ordered Ta<sub>0.5</sub>Nb<sub>0.5</sub>C (P4/mmm, #123) by GGA-PBEsol -> lowest q = 0 optical phonon frequency ν<sub>opt</sub> (minus sign if imaginary) 183.5 cm^-1
Al<sub>6</sub>AsP<sub>5</sub> (Pm, #6) by PET-OMAD-S (machine-learned potential) -> lowest q = 0 optical phonon frequency ν<sub>opt</sub> (minus sign if imaginary) 74.37 cm^-1
As<sub>2</sub>PTlZn<sub>3</sub> (P-6m2, #187) by PET-OMAD-S (machine-learned potential) -> lowest q = 0 optical phonon frequency ν<sub>opt</sub> (minus sign if imaginary) -52.96 cm^-1
AlB2-type scandium diboride (P6/mmm, #191), under uniaxial strain of -1% in the [1-100] direction by r²SCAN -> lowest q = 0 optical phonon frequency ν<sub>opt</sub> (minus sign if imaginary) 418.7 cm^-1
F<sub>4</sub>HgK<sub>2</sub> (I4/mmm, #139) by GGA-PBEsol -> lowest q = 0 optical phonon frequency ν<sub>opt</sub> (minus sign if imaginary) -66.04 cm^-1, average high-frequency dielectric constant 2.483, orientationally averaged refractive index in the long-wavelength limit 1.576, birefringence (n<sub>e</sub> − n<sub>o</sub>) -0.074
Ba<sub>2</sub>O<sub>6</sub>SnZr (P4/mmm, #123), under uniaxial strain of +3% in the [001] direction by GGA-PBEsol -> lowest q = 0 optical phonon frequency ν<sub>opt</sub> (minus sign if imaginary) 80.62 cm^-1, average high-frequency dielectric constant 4.814, orientationally averaged refractive index in the long-wavelength limit 2.194, birefringence (n<sub>e</sub> − n<sub>o</sub>) 0.008
ordered Mg<sub>0.5</sub>Zn<sub>0.5</sub>Al<sub>2</sub>O<sub>4</sub> (F-43m, #216) by GGA-PBEsol -> lowest q = 0 optical phonon frequency ν<sub>opt</sub> (minus sign if imaginary) 202.5 cm^-1, average high-frequency dielectric constant 3.272, orientationally averaged refractive index in the long-wavelength limit 1.809, birefringence (n<sub>e</sub> − n<sub>o</sub>) 0.000
CrFeLuO<sub>4</sub> (R3m, #160) by CHGNet 0.3.0 (machine-learned potential) -> lowest q = 0 optical phonon frequency ν<sub>opt</sub> (minus sign if imaginary) 63.17 cm^-1